DFT results

r²SCAN on r²SCAN+rVV10 geometries predicts that a Si atom (in a molecule with no bond to the surface; bonded to 4 O) of intact adsorbed Si(OEt)4 on amorphous SiO2 with 4.1 OH per nm² (coverage 0.69 per nm²) (remark: one small patch, and a learned potential made the glass; the surface is metastable, as it has a lower form) has an atoms-in-molecules (AIM) charge on Si in the ground state of 3.19 e, a Si Bader charge (core-hole state, incl. hole charge) of 3.41 e and an adsorbate Bader electron gain in the core-hole state (overstates charge transfer) of 0.07.